Computed values

Ni$_4$GeB (space group C2/c)
functional: r2SCAN
lightness (L*): 79
a* coordinate in CIELAB color space: 0.00
CIELAB b*: 11
chroma (C*$_{ab}$): 11

Sm4Mg3Co2 (space group P2/m)
functional: r2SCAN
C$_{46}$: -4.2 GPa

ordered K$_{0.5}$Na$_{0.5}$B$_6$H$_6$ (space group P1)
functional: HSE06
computed band gap: 6.48 eV

C15H11Cl2NO2 (space group P-1)
functional: r²SCAN+rVV10
ΔE(VB1–VB2): 0.00 eV

BaNiIrSi$_2$ (space group I$\bar{4}$m2)
functional: r2SCAN
electron occupation of the 5p subshell per barium atom: 6.0
DOS-weighted average of E − E$_F$ over occupied Ba 5p states: -13.91 eV
electron occupation of the 3d subshell per nickel atom: 8.9
DOS-weighted average of E − E$_F$ over occupied Ni 3d states: -2.54 eV
electron occupation of the 5d subshell per iridium atom: 8.2
DOS-weighted average of E − E$_F$ over occupied Ir 5d states: -3.88 eV

ordered Mg$_{0.75}$Hg$_{0.25}$O (space group Cmmm)
functional: r²SCAN + spin-orbit coupling
r2SCAN+SOC band gap: 1.21 eV

Li5TiCl8 (space group Cmmm)
functional: r²SCAN+U
volume per atom: 19.4 Å3/atom

Ba$_3$Te$_2$ (space group R$\bar{3}$m)
functional: r²SCAN+rVV10
ε$_2$ at 3 eV excluding the intraband (Drude) term: 3.5
ε$_2$ at 5 eV excluding the intraband (Drude) term: 5.6

Cu$_4$AuZn (space group P2$_1$/m)
functional: r2SCAN
volume per atom: 12.8 Å3/atom

LaMgNiSi$_2$ (space group I$\bar{4}$m2)
functional: r2SCAN
unscreened Drude plasma energy: 3.67 eV
minimum unscreened plasma energy over polarizations: 3.29 eV
lowest bulk plasmon energy: 14.89 eV
interband transition threshold: 0.34 eV
total solar absorptance of an opaque surface: 50 %
luminous transmittance of a 10 nm thick film: 29 %

MnPt8Zn2 (space group C2/m)
functional: r2SCAN
DOS at the Fermi level: 0.63 per eV per atom

Mg$_4$IrPdSi$_2$ (space group P$\bar{6}$m2)
functional: r2SCAN
ε$_2$ at 3 eV excluding the intraband (Drude) term: 13
ε$_2$ at 5 eV excluding the intraband (Drude) term: 7.5

RhSnAs (space group P2$_1$/c)
functional: r2SCAN
lightness (L*): 74
a* coordinate in CIELAB color space: -2
CIELAB b*: -5
chroma (C*$_{ab}$): 5

Sc$_5$Co$_4$Ir (space group P4/mmm)
functional: r2SCAN
maximum spin moment within an atomic sphere: 1.22 Bohr magnetons

Rb$_3$ReH$_8$ (space group I$\bar{4}$2m)
functional: r²SCAN + spin-orbit coupling
hole-band spin splitting: 2 meV
spin-orbit-induced spin splitting in the conduction band: 0.00 meV

ordered W$_{0.25}$Mo$_{0.75}$Te$_{0.5}$Se$_{1.5}$ (space group P3m1)
functional: r²SCAN+rVV10
volume per atom: 21.8 Å3/atom

CaLaPt (space group Amm2)
functional: r2SCAN
electron occupation of the 5d subshell per lanthanum atom: 2.4
DOS-weighted average of E − E$_F$ over occupied La 5d states: -2.31 eV
electron occupation of the 4f subshell per lanthanum atom: 0.2
DOS-weighted average of E − E$_F$ over occupied La 4f states: -2.48 eV
electron occupation of the 5d subshell per platinum atom: 9.0
DOS-weighted average of E − E$_F$ over occupied Pt 5d states: -3.55 eV

CuMg$_2$(AsO$_4$)$_2$ (space group P$\bar{1}$)
functional: r2SCAN
K/μ: 1.88
v$_l$: 5.74 km s⁻¹
shear sound velocity: 3.20 km s⁻¹
average sound velocity: 3.57 km s⁻¹
Debye temperature θ$_D$: 464 K
κ$_L$,min: 1.3 W m⁻¹ K⁻¹

FrMn$_4$O$_8$ (space group C2/m)
functional: r²SCAN+U
N$_v$ at room temperature: 3.3e+19 cm^-3
VB1–VB2 splitting in the spin channel of the VBM: 2.27 eV
energy distance to the opposite-spin VBM: 2.12 eV

Li$_2$Mg$_2$(SO$_4$)$_3$ (space group Pbcn)
functional: r2SCAN
formation enthalpy: -2.10 eV atom⁻¹

Ag$_2$HgGeF$_8$ (space group P2/m)
functional: r2SCAN
average atomic basin volume of silver from Bader analysis: 20.0 Å3
average atomic basin volume of mercury from Bader analysis: 22.1 Å3
average atomic basin volume of germanium from Bader analysis: 5.5 Å3
average atomic basin volume of fluorine from Bader analysis: 14.5 Å3

La3Pd2Cu3 (space group Cmcm)
functional: r2SCAN
plasma energy: 2.68 eV
root mean square (RMS) electron velocity on the Fermi surface: 3.11 ×10⁵ m/s
λ × ρ$_0$: 23.6 ×10⁻¹⁶ Ω m²
minimum plasma frequency: 2.18 eV
largest intraband plasma frequency: 2.97 eV
ρ × λ (best axis): 18.1 ×10⁻¹⁶ Ω m²

NbO(AsO$_4$) (space group Pnma)
functional: r2SCAN
formation enthalpy: -2.10 eV atom⁻¹

Pd$_3$AuB (space group Pm$\bar{3}$m)
functional: r2SCAN
unscreened Drude plasma energy: 2.77 eV
lowest bulk plasmon energy: 22.97 eV
quasi-static Q$_{LSPR}$ (−ε$_1$/ε$_2$) at 633 nm: 0.30
total solar absorptance of an opaque surface: 38 %
luminous transmittance of a 10 nm thick film: 23 %
mean ε2 over 800–2500 nm (interband only, no Drude term): 50